{"formula": "isolated neutral N–Rh diatomic system", "case": "lowest state identified, spin-unrestricted SCF", "xc": "scalar-relativistic r2SCAN", "N↑ − N↓ at 1 Å separation": 0.00, "N↑ − N↓ at 1.1 Å separation": 0.00, "N↑ − N↓ at 1.2 Å separation": 0.00, "N↑ − N↓ at 1.3 Å separation": 0.00, "N↑ − N↓ at 1.4 Å separation": 2, "N↑ − N↓ at 1.5 Å separation": 2}
{"formula": "isolated neutral Ag–I diatomic system", "case": "lowest state identified, spin-unrestricted SCF", "xc": "scalar-relativistic r2SCAN", "N↑ − N↓ at 1 Å separation": 0.00, "N↑ − N↓ at 1.1 Å separation": 0.00, "N↑ − N↓ at 1.2 Å separation": 0.00, "N↑ − N↓ at 1.3 Å separation": 0.00, "N↑ − N↓ at 1.4 Å separation": 0.00, "N↑ − N↓ at 1.5 Å separation": 0.00}